First-principles data

* intermediate of the gas-phase ligand exchange Al(N(CH3)2)3 + AlH3 → AlH(N(CH3)2)2 + AlH2(N(CH3)2), singlet state, old and new bonds both present: ωB97X-D3(BJ) r_Al–N (bond formed during the reaction) 1.94 Å, Mayer bond order of the Al–N bond formed in the reaction 0.65